Crystal	System	Functional	Remark	Ground-state Bader charge of C [e]	Bader charge of C with the core hole (hole charge included) [e]	Core-hole-induced increase in the adsorbate's Bader electron count (overestimates CT)	Spread of the C 1s initial-state shifts across like atoms (highest minus lowest) [eV]
α-cristobalite SiO2(101) with 4.9 single silanols per nm²	C atom (in C6H19AlHfN3O2; bonded to 3 H and N; one of 6 alike) of the adsorbed product of the step Al-O-H* + Hf(NMe2)4 → Al-O-Hf(NMe2)3* + HNMe2 (earlier: AlMe3 monomer binds at O-H and loses Me as CH4, then H2O replaces the grafted group's Me with OH, releasing CH4 (twice)), coverage 0.61 per nm²	r2SCAN on r2SCAN+rVV10 geometries	the product may have lower forms	0.45	-0.72	0.06	0.54
Ru(0001), with a quarter layer of O in hcp hollows (2×2)	C atom (in C3H9Si; bonded to 3 H and Si; one of 3 alike) of reacted SiMe3Cl (split into C3H9Si (on O) and Cl (on Ru)), coverage 0.99 per nm²	r2SCAN on r2SCAN+rVV10 geometries	other products may be lower	-0.75	-1.42	0.30	0.06